silver copper oxide (AgCu4O5) (I4/m, tetragonal), face: (0 0 1); a learned potential, on slabs that it relaxed and DFT didn't; average surface energy of the equilibrium crystal shape from slabs relaxed with a machine-learned potential rather than DFT: 0.57 J/m²; area fraction of the dominant facet family in the Wulff shape (MLIP-relaxed slabs, no DFT relaxation): 48 %; equilibrium crystal shape (ECS) flatness (slabs relaxed by ML potential, not DFT): 2.33; elongation of the Wulff construction from slabs optimized with a machine learning interatomic potential but not with DFT: 1; Wulff shape sphericity (MLIP-relaxed slabs, no DFT relaxation): 0.80; A({001})/A_total in the Wulff construction (slabs relaxed by MLIP only, not DFT): 48 %
RePt2 (P-3m1), face: (0 0 1); a learned potential, on slabs that it relaxed and DFT didn't; average surface energy of the equilibrium crystal shape from slabs relaxed with a machine-learned potential rather than DFT: 2.51 J/m²; area fraction of the dominant facet family in the Wulff shape (MLIP-relaxed slabs, no DFT relaxation): 38 %; equilibrium crystal shape (ECS) flatness (slabs relaxed by ML potential, not DFT): 1.14; elongation of the Wulff construction from slabs optimized with a machine learning interatomic potential but not with DFT: 1; Wulff shape sphericity (MLIP-relaxed slabs, no DFT relaxation): 0.92; A({001})/A_total in the Wulff construction (slabs relaxed by MLIP only, not DFT): 26 %